formula; case; method; remark; result
otherwise Cl-saturated Si(001)(2×1); reaction H2S(g) → SH* + H* (dissociative adsorption) at the two atoms of one dimer (bare Si and bare Si), surface cell area 2.36 nm²; transition-state theory on RPBE//r²SCAN+rVV10; r2SCAN+rVV10 missed its lab check on barriers; "log10[k(400 °C)/s⁻¹], starting from the adsorbed state 11.7; log10[k(600 °C)/s⁻¹], starting from the adsorbed state 12.0; log10[k(800 °C)/s⁻¹], starting from the adsorbed state 12.1; log10[k(1000 °C)/s⁻¹], starting from the adsorbed state 12.2"
clean strained Si(001)-(2×1), ε∥ = −1.5%; reaction As (adatom) + Si (top layer) → As (top layer) + Si (adatom) (an adatom's exchange into the top layer), surface cell area 2.29 nm²; transition-state theory on HSE06-D3(BJ)//r²SCAN+rVV10; not checked against measurements; "log₁₀ of the first-order rate constant for barrier crossing at 400 °C, in s⁻¹ 5.4; log₁₀ of the first-order rate constant for barrier crossing at 600 °C, in s⁻¹ 7.2; log₁₀ of the first-order rate constant for barrier crossing at 800 °C, in s⁻¹ 8.3; log₁₀ of the first-order rate constant for barrier crossing at 1000 °C, in s⁻¹ 9.1"
otherwise H-saturated Si(001)(2×1); "reaction AsH2C(CH3)3(g) → AsHC(CH3)3* + H* (dissociative adsorption; AsHC(CH3)3 goes to the Si atom and H to the Ge atom) at the two atoms of one dimer (bare Si and bare Ge), surface cell area 2.36 nm²"; transition-state theory on rev-vdW-DF2//r²SCAN+rVV10; r2SCAN+rVV10 missed its lab check on barriers; "log10[k(400 °C)/s⁻¹], starting from the adsorbed state 9.1; log10[k(600 °C)/s⁻¹], starting from the adsorbed state 10.0; log10[k(800 °C)/s⁻¹], starting from the adsorbed state 10.5; log10[k(1000 °C)/s⁻¹], starting from the adsorbed state 10.9"
H-terminated Ge(100)-(2×1) (one H per dimer atom); etch step (*Ge)2(*GeH)GeF + HF(g) + H2O(g) → (*Ge)(*GeH)GeF2 + *GeH + H2O(g) (HF breaking the Ge-Ge back bond, with H2O as the proton's relay), 1.28 nm² supercell; transition-state theory on HSE06-D3(BJ)//r²SCAN+rVV10 with a ωB97M-V cluster correction; r2SCAN+rVV10 missed its lab check on barriers; "log base 10 of the per-second reaction rate constant of the adsorbed species at 25 °C -17.3; log base 10 of the per-second reaction rate constant of the adsorbed species at 250 °C -4.4; log base 10 of the per-second reaction rate constant of the adsorbed species at 600 °C 2.4"
W(110) with 3.5 F per nm² on its terrace; etch step *WF4 + *F → WF5(g) (the W is an adatom, and takes F from the terrace), 1.13 nm² cell; transition-state theory on r²SCAN+rVV10; "not checked against measurements; the products lie above the transition state; the reference surface isn't in its lowest form; the surface rearranged as it relaxed"; "log10 of the barrier-crossing rate constant in s⁻¹ at 25 °C -3.3; log10 of the barrier-crossing rate constant in s⁻¹ at 250 °C 3.2; log10 of the barrier-crossing rate constant in s⁻¹ at 600 °C 6.6"
amorphous SiO2 surface with an OH density of 4.1 nm⁻²; etch step (*O)3Si(OH) + HF(g) + NH3(g) → (*O)3SiF + H2O(g) + NH3(g) (HF replacing OH, with NH3 as the proton's relay), at one SiO₄ unit with initial-state Si–O distances of 1.60, 1.63, 1.64 and 1.64 Å, lateral cell area 1.45 nm²; transition-state theory on ωB97M-V//r²SCAN+rVV10; "r2SCAN+rVV10 missed its lab check on barriers; a higher saddle may lie on the way; one patch of a glass that a learned potential made; one site of one small amorphous model; the products lie above the transition state; the surface is metastable, as it has a lower form"; "log10 of the kinetic constant in s⁻¹ for the adsorbed molecule passing over the barrier at 25 °C -2.1; log10 of the kinetic constant in s⁻¹ for the adsorbed molecule passing over the barrier at 250 °C 4.2; log10 of the kinetic constant in s⁻¹ for the adsorbed molecule passing over the barrier at 600 °C 7.6"
β-Si3N4(0001) with 6.0 NH2 and 6.0 NH per nm²; "reaction N-SiHCl2* + NH3 → N-SiHCl(NH2)* + HCl (co-reactant's ligand exchange; following N-H* + SiHCl3 → N-SiHCl2* + HCl; the grafted Si is bonded to one NH of the surface), 1.50 nm² cell"; transition-state theory on ωB97M-V//r²SCAN+rVV10 with a CCSD(T) cluster correction; "r2SCAN+rVV10 missed its lab check on barriers; the products lie above the transition state"; log10[k(300 °C)/s⁻¹], starting from the adsorbed state 10.9
OH-terminated amorphous InGaZnO4 (6.9 OH nm⁻²); reaction O-H* + InCl3 → O-InCl2* + HCl (first ligand exchange), 1.16 nm² surface cell; transition-state theory on RPBE//r²SCAN+rVV10; "r2SCAN+rVV10 missed its lab check on barriers; a lower path may exist; one patch of a glass that a learned potential made; the products lie above the transition state"; "base-10 log of the elementary-step rate constant, in s⁻¹, from the adsorbed initial state at 100 °C 0.2; base-10 log of the elementary-step rate constant, in s⁻¹, from the adsorbed initial state at 200 °C 3.0; base-10 log of the elementary-step rate constant, in s⁻¹, from the adsorbed initial state at 300 °C 4.8; base-10 log of the elementary-step rate constant, in s⁻¹, from the adsorbed initial state at 400 °C 6.1"
4H-SiC(0001), with one OH on each top Si atom; etch step (*C)3Si(OH) + HF(g) + HF(g) → (*C)3SiF + HF(g) + H2O(g) (HF replacing OH, with a second HF as the proton's relay), surface unit cell of 0.98 nm²; transition-state theory on rev-vdW-DF2//r²SCAN+rVV10; "r2SCAN+rVV10 missed its lab check on barriers; on the hexagonally stacked one of this polytype's two terraces"; "log10 of the kinetic constant in s⁻¹ for the adsorbed molecule passing over the barrier at 25 °C -19.3; log10 of the kinetic constant in s⁻¹ for the adsorbed molecule passing over the barrier at 250 °C -6.2; log10 of the kinetic constant in s⁻¹ for the adsorbed molecule passing over the barrier at 600 °C 0.7"
otherwise adsorbate-free Ge(001)-(2×1); reaction H* + Cl* → HCl(g) (recombinative desorption) at neighbouring atoms of two dimers in one row (Ge-H and Sn-Cl), surface cell area 2.56 nm²; transition-state theory on r²SCAN+rVV10; "this method missed its lab check on barriers; the products lie above the transition state; the saddle may be that of another motion"; "log₁₀ of the first-order rate constant for barrier crossing at 300 °C, in s⁻¹ 1.8; log₁₀ of the first-order rate constant for barrier crossing at 400 °C, in s⁻¹ 3.6; log₁₀ of the first-order rate constant for barrier crossing at 500 °C, in s⁻¹ 5.0"
hydroxylated monoclinic ZrO2(-111) surface with a bridging OH density of 4.5 nm⁻²; reaction O-H* + Zr(NMe2)4 → O-Zr(NMe2)3* + HNMe2 (first ligand exchange), surface cell area 1.33 nm²; transition-state theory on ωB97M-V//r²SCAN+rVV10; "r2SCAN+rVV10 missed its lab check on barriers; a higher saddle may lie on the way; a lower path may exist"; "log10[k(100 °C)/s⁻¹], starting from the adsorbed state 7.5; log10[k(200 °C)/s⁻¹], starting from the adsorbed state 8.7; log10[k(300 °C)/s⁻¹], starting from the adsorbed state 9.5; log10[k(400 °C)/s⁻¹], starting from the adsorbed state 10.0"
Ru(0001) with 4.0×10¹⁴ cm⁻² F adsorbed on the terrace; etch step *RuF4 + *F → RuF5(g) (the Ru is an adatom, and takes F from the terrace), surface unit cell of 1.01 nm²; transition-state theory on r²SCAN+rVV10; "not checked against measurements; its electronic state is in doubt; the products lie above the transition state"; "log10 of the rate constant for crossing the barrier from the initial state, in s⁻¹, at 25 °C 1.1; log10 of the rate constant for crossing the barrier from the initial state, in s⁻¹, at 250 °C 6.1; log10 of the rate constant for crossing the barrier from the initial state, in s⁻¹, at 600 °C 8.7"